| formula | method | remark | reaction energy relative to isolated adsorbed species, without coadsorbate interactions [eV] |
|---|---|---|---|
| surface reaction AlI* + H* = Al* + HI* on the Al/Rh-terminated (110) facet of RhAl | rev-vdW-DF2 | this method puts whole depositions too far uphill | 1.85 |
| breakdown of NH₂NH already adsorbed on molybdenum (110) into NH₂* and NH* | r2SCAN+rVV10//rev-vdW-DF2 | not checked against measurements | -2.47 |